First-principles data

β-Ga2O3, substitutional Be impurity at the Ga site neighboring a substitutional F impurity at the O site, charge 0, on the Ga site with 4 O at 1.84 to 1.87 Å and the O site with 3 Ga at 1.84 to 1.94 Å, atom: Be with 3 O at 1.57 to 1.61 Å, part of the defect by PBEsol ΔSCF on r²SCAN geometries (remark: such values missed their lab check, which had only other elements) => Be 1s core-level binding energy shift relative to substitutional Be on the Ga site in charge state -1 0.67 eV